| Compound | Space group | Case | Theory | Remark | Isotropic hyperfine parameter a(⁶⁹Ga) [MHz] | Dipolar hyperfine coupling T(⁶⁹Ga) (A∥ = A_iso + 2T) [MHz] |
|---|---|---|---|---|---|---|
| wurtzite GaN | P63mc | Mg on Ga's site next to Mn on Ga's site, charge +1, spin 1, about Cs symmetry, nucleus: Ga with 4 N at 1.93 to 2.02 Å, 3.2 Å from the atom with the most spin, mean of 2 alike | PBEsol on HSE06 geometries | the isotropic part lacks core polarization | 25.2 | 2.84 |